First-principles data

scalar-relativistic LDA predicts that the isolated neutral C–Ta diatomic system (lowest electronic state found, relative to the separate atoms) (remark: not checked against measurements; lacks spin-orbit coupling, which matters here) has an energy relative to the separated atoms at R = 0.8 Å of 117.7 eV, an energy relative to the separated atoms at R = 0.9 Å of 66.86 eV, an energy relative to the separated atoms at R = 1 Å of 36.93 eV, an energy relative to the separated atoms at R = 1.1 Å of 18.67 eV, an energy relative to the separated atoms at R = 1.2 Å of 7.547 eV and an energy relative to the separated atoms at R = 1.3 Å of 0.740 eV.

scalar-relativistic MP2 gives an isolated pair of neutral B and La atoms (lowest electronic state found, relative to the separate atoms) (remark: not checked against measurements) an energy relative to the separated atoms at R = 1.8 Å of -1.508 eV and an energy relative to the separated atoms at R = 2 Å of -2.428 eV.

scalar-relativistic CCSD(T) predicts that an isolated pair of neutral Zn and Cd atoms (lowest electronic state found, relative to the separate atoms) (remark: not checked against measurements) has an energy relative to the separated atoms at R = 1.5 Å of 19.05 eV, an energy relative to the separated atoms at R = 1.6 Å of 12.74 eV, an energy relative to the separated atoms at R = 1.8 Å of 5.865 eV, an energy relative to the separated atoms at R = 2 Å of 2.784 eV, an energy relative to the separated atoms at R = 2.2 Å of 1.350 eV and an energy relative to the separated atoms at R = 2.4 Å of 0.662 eV.

scalar-relativistic LDA gives the isolated neutral S–V diatomic system (lowest electronic state found, relative to the separate atoms) (remark: not checked against measurements) an energy relative to the separated atoms at R = 0.5 Å of 784.1 eV, an energy relative to the separated atoms at R = 0.6 Å of 465.1 eV, an energy relative to the separated atoms at R = 0.7 Å of 290.3 eV, an energy relative to the separated atoms at R = 0.8 Å of 175.8 eV, an energy relative to the separated atoms at R = 0.9 Å of 104.1 eV and an energy relative to the separated atoms at R = 1 Å of 62.41 eV.

scalar-relativistic Hartree-Fock predicts that the isolated neutral Ag–I diatomic system (lowest electronic state found, relative to the separate atoms) (remark: not checked against measurements) has an energy relative to the separated atoms at R = 0.8 Å of 709.5 eV, an energy relative to the separated atoms at R = 0.9 Å of 455.1 eV, an energy relative to the separated atoms at R = 1 Å of 290.9 eV, an energy relative to the separated atoms at R = 1.1 Å of 184.4 eV, an energy relative to the separated atoms at R = 1.2 Å of 117.6 eV and an energy relative to the separated atoms at R = 1.3 Å of 75.67 eV.

scalar-relativistic MP2 predicts that the isolated neutral Br–I diatomic system (lowest electronic state found, relative to the separate atoms) (remark: not checked against measurements) has an energy relative to the separated atoms at R = 0.35 Å of 7427.5 eV, an energy relative to the separated atoms at R = 0.8 Å of 565.0 eV, an energy relative to the separated atoms at R = 0.9 Å of 351.7 eV, an energy relative to the separated atoms at R = 1 Å of 227.5 eV, an energy relative to the separated atoms at R = 1.1 Å of 151.7 eV and an energy relative to the separated atoms at R = 1.2 Å of 102.5 eV.

scalar-relativistic Hartree-Fock gives the isolated neutral Ar–Tl diatomic system (lowest electronic state found, relative to the separate atoms) (remark: not checked against measurements; lacks spin-orbit coupling, which matters here) an energy relative to the separated atoms at R = 1 Å of 175.9 eV, an energy relative to the separated atoms at R = 1.1 Å of 118.9 eV, an energy relative to the separated atoms at R = 1.2 Å of 81.96 eV, an energy relative to the separated atoms at R = 1.3 Å of 57.16 eV, an energy relative to the separated atoms at R = 1.4 Å of 40.17 eV and an energy relative to the separated atoms at R = 1.5 Å of 28.39 eV.

scalar-relativistic LDA predicts that the isolated neutral Al–Se diatomic system (lowest electronic state found, relative to the separate atoms) (remark: not checked against measurements; the basis may hold a barely bound electron too tightly) has an energy relative to the separated atoms at R = 0.6 Å of 515.1 eV.

scalar-relativistic LDA predicts that the isolated neutral Y–Te diatomic system (lowest electronic state found, relative to the separate atoms) (remark: not checked against measurements) has an energy relative to the separated atoms at R = 0.8 Å of 601.0 eV, an energy relative to the separated atoms at R = 0.9 Å of 377.1 eV, an energy relative to the separated atoms at R = 1 Å of 247.2 eV, an energy relative to the separated atoms at R = 1.1 Å of 166.8 eV, an energy relative to the separated atoms at R = 1.2 Å of 113.5 eV and an energy relative to the separated atoms at R = 1.3 Å of 77.23 eV.

scalar-relativistic LDA gives an isolated pair of neutral P and Os atoms (lowest electronic state found, relative to the separate atoms) (remark: not checked against measurements; lacks spin-orbit coupling, which matters here) an energy relative to the separated atoms at R = 0.9 Å of 190.7 eV, an energy relative to the separated atoms at R = 1 Å of 116.5 eV, an energy relative to the separated atoms at R = 1.1 Å of 70.50 eV, an energy relative to the separated atoms at R = 1.2 Å of 42.18 eV, an energy relative to the separated atoms at R = 1.3 Å of 24.32 eV and an energy relative to the separated atoms at R = 1.4 Å of 12.36 eV.

scalar-relativistic r2SCAN predicts that the isolated neutral Rb–W diatomic system (lowest electronic state found, relative to the separate atoms) (remark: not checked against measurements) has an energy relative to the separated atoms at R = 0.8 Å of 573.7 eV, an energy relative to the separated atoms at R = 0.9 Å of 357.4 eV and an energy relative to the separated atoms at R = 1 Å of 226.8 eV.

scalar-relativistic ωB97M-V predicts that the isolated neutral Ne–I diatomic system (lowest electronic state found, relative to the separate atoms) (remark: not checked against measurements) has an energy relative to the separated atoms at R = 1.1 Å of 58.06 eV, an energy relative to the separated atoms at R = 1.2 Å of 37.70 eV, an energy relative to the separated atoms at R = 1.3 Å of 25.14 eV, an energy relative to the separated atoms at R = 1.4 Å of 17.20 eV, an energy relative to the separated atoms at R = 1.5 Å of 12.02 eV and an energy relative to the separated atoms at R = 1.6 Å of 8.508 eV.

scalar-relativistic LDA predicts that an isolated pair of neutral N and Sb atoms (lowest electronic state found, relative to the separate atoms) (remark: not checked against measurements) has an energy relative to the separated atoms at R = 1 Å of 60.22 eV, an energy relative to the separated atoms at R = 1.1 Å of 35.51 eV, an energy relative to the separated atoms at R = 1.2 Å of 19.14 eV, an energy relative to the separated atoms at R = 1.3 Å of 8.616 eV, an energy relative to the separated atoms at R = 1.4 Å of 2.093 eV and an energy relative to the separated atoms at R = 1.5 Å of -1.767 eV.

scalar-relativistic MP2 gives the isolated neutral F–Rh diatomic system (lowest electronic state found, relative to the separate atoms) (remark: not checked against measurements) an energy relative to the separated atoms at R = 0.7 Å of 238.8 eV, an energy relative to the separated atoms at R = 0.8 Å of 138.8 eV, an energy relative to the separated atoms at R = 0.9 Å of 82.72 eV, an energy relative to the separated atoms at R = 1 Å of 49.24 eV, an energy relative to the separated atoms at R = 1.1 Å of 28.20 eV and an energy relative to the separated atoms at R = 1.2 Å of 14.95 eV.

scalar-relativistic CCSD(T) gives the isolated neutral K–Pd diatomic system (lowest electronic state found, relative to the separate atoms) (remark: not checked against measurements) an energy relative to the separated atoms at R = 1.3 Å of 30.60 eV, an energy relative to the separated atoms at R = 1.4 Å of 19.28 eV, an energy relative to the separated atoms at R = 1.5 Å of 11.89 eV, an energy relative to the separated atoms at R = 1.6 Å of 7.121 eV, an energy relative to the separated atoms at R = 1.8 Å of 2.168 eV and an energy relative to the separated atoms at R = 2 Å of 0.218 eV.

scalar-relativistic MP2 predicts that the isolated neutral Ni–Pt diatomic system (lowest electronic state found, relative to the separate atoms) (remark: not checked against measurements; lacks spin-orbit coupling, which matters here; less sure, as one determinant describes the pair poorly; far from CCSD(T), as second order isn't enough) has an energy relative to the separated atoms at R = 1.5 Å of 10.50 eV.